Calculated properties

r²SCAN run on monoclinic Fe6Ga2Al (space group C2/m), neutral antisite Al on the Fe sublattice (Al_Fe) (next to 1 Al, 9 Fe and 4 Ga), periodic cell with 27 atoms finished: average displacement of first-nearest-neighbor atoms away from the defect site = 0.020 angstrom, maximum atomic displacement in the host lattice = 0.078 angstrom